## rhombohedral ordered InSe0.5S0.5 (R3m, no. 160), at 6 GPa
GW (G₀W₀@PBEsol) results
calculated electronic band gap: 1.44 eV

## trigonal N2TaW (P-3m1, no. 164)
DFT (PBE) results
atomic volume: 10.6 Å3/atom